DFT results

| Formula | Space group | Case | Theory | Remark | Result |
|---|---|---|---|---|---|
| trigonal WTaN2 | P3m1, no. 156 | Se substituting for N (Se_N) (next to 4 W), 6.25% Se-doped | DFT (r2SCAN) | doubtful: the cells may differ in a second way, such as a distortion that only some of them made, so their differences needn't come from the stated change | DOS near EF (about ±0.4 eV) 0.373 states/eV per atom |
| Ti5Pd3 | P4/mmm | neutral Pd vacancy (site 2 of 2), 32-atom cell | DFT (LDA) | - | DOS near EF (about ±0.4 eV) 1.022 states/eV per atom |
| Nb3WS8 | Cm | neutral B interstitial, 36-atom cell | HISS+SOC | - | DOS near EF (about ±0.4 eV) 0.306 states/eV per atom |
| C14 Co2Ta | - | Mn substituting for Co (Mn_Co) (site 1 of 2), 1 of 24 replaced | HISS | doubtful: the cell isn't fully relaxed | DOS near EF (about ±0.4 eV) 0.383 states/eV per atom; spin polarization P close to the Fermi level 16.43 %; total magnetic moment per cell 57.03 μ_B; largest local magnetic moment (spin contribution) 3.960 μ_B |
| tetragonal Sn3Au2In2 | I4mm, no. 107 | - | hybrid DFT (HSE06) | - | DOS near EF (about ±0.4 eV) 0.351 states/eV per atom |
| tetragonal BiPd6Ca | P4/mmm, no. 123 | - | DFT (r2SCAN) | - | DOS near EF (about ±0.4 eV) 0.468 states/eV per atom |
| monoclinic W2TaS6 | Cm, no. 8 | - | HSE12 | doubtful: the average over energy may be far from the value at the Fermi level itself, and can even change the other way | DOS near EF (about ±0.4 eV) 0.174 states/eV per atom |
| hexagonal MoNb2Ta2P5 | P-6m2, no. 187 | neutral Ta self-interstitial (Ta_i), periodic cell with 30 atoms | N12 | - | DOS near EF (about ±0.4 eV) 0.394 states/eV per atom |
| cubic WV4Ti | F-43m, no. 216 | Nb substituting for W (Nb_W), 1 of 4 replaced | MGGAC | - | DOS near EF (about ±0.4 eV) 1.478 states/eV per atom |
| rhombohedral Hf2Be17 | R-3m, no. 166 | neutral Be monovacancy (V_Be) (10-fold site), periodic cell with 38 atoms | DFT (LDA) | - | DOS near EF (about ±0.4 eV) 0.176 states/eV per atom |
| tetragonal AgNi6Fe | P4/mmm, no. 123 | Al substituting for Fe (Al_Fe), 1 of 4 replaced | DFT (PBEsol) | - | DOS near EF (about ±0.4 eV) 1.077 states/eV per atom; spin polarization P close to the Fermi level -47.89 %; total magnetic moment per cell 20.34 μ_B; largest local magnetic moment (spin contribution) 2.763 μ_B |
| YTi2Co2 | I4/mmm | - | DFT (PBEsol) | - | DOS near EF (about ±0.4 eV) 0.848 states/eV per atom |